When the Al_Y[0] defect in LaYAl2O6 (Imm2, no. 44) (40-atom host supercell, chemical potentials taken from the elemental phases) is calculated with WC (remark: doubtful: it includes the strain energy of another functional's geometry), the energy of formation is 4.30 eV. We ran DFT-LDA on the V_La[0] defect (site 2 of 3) in La3YO6 (Cm, no. 8) (30-atom host supercell, chemical potentials taken from the elemental phases) and found that its energy of formation is 12.99 eV. We ran DFT (PBE) on the Si_Ta[0] defect (10-fold site) in Ta3GeSi5 (C2, no. 5) (27-atom host supercell, chemical potentials taken from the elemental phases) and found that its energy of formation is 3.97 eV. We ran LAK on the V_Se[0] defect in rock salt PbSe (Pb-rich limit, 32-atom supercell) (remark: doubtful: it includes the strain energy of another functional's geometry) and found that its energy of formation is 0.92 eV. We ran DFT (PBE) on the V_Sn[0] defect in PbAl2SnO6 (R3, no. 146) (40-atom host supercell, chemical potentials taken from the elemental phases) and found that its energy of formation is 4.72 eV. We ran DFT (PBE) on the V_Mo[0] defect (site 2 of 2) in W3AlMo2N6 (Cm, no. 8) (36-atom host supercell, chemical potentials taken from the elemental phases) and found that its energy of formation is -0.12 eV. When the V_Si[0] defect (site 1 of 2) in Ge2Si (P3m1, no. 156) (Ge-rich limit, 24-atom supercell) is calculated with MACE-MPA-0 (machine-learned potential), the energy of formation is 1.95 eV. We ran DFT (PBE) on a neutral Si-on-Co antisite in CoNi2Si6 (P-3m1) (36-atom cell, from the pure elements) and found that its energy of formation is 3.77 eV. When the Li_Ag[0] defect in LiAg2 (P-3m1, no. 164) (Li-rich limit, 27-atom supercell) is calculated with DFT (PBE) (remark: doubtful), the energy of formation is -0.48 eV. When a neutral In vacancy in Sc2InAlO6 (R3) (40-atom cell, from the pure elements) is calculated with SevenNet-0 (machine-learned potential), the energy of formation is 7.15 eV. When the V_O[0] defect (next to 1 Al and 3 Zn) in ScZnAlO4 (R3m, no. 160) (28-atom supercell, -3% in-plane biaxial strain, (0001)-oriented in the ordered crystal's frame, pure-element reservoirs) is calculated with SevenNet-0 (machine-learned potential), the energy of formation is 4.12 eV. When the Li_i[0] defect in InP (I-4m2, no. 119) (in-plane strain: +2% biaxial, plane: (001), cell size: 32 atoms, μ_In at the In-rich limit) is calculated with LAK (remark: doubtful: it includes the strain energy of another functional's geometry), the energy of formation is 0.59 eV.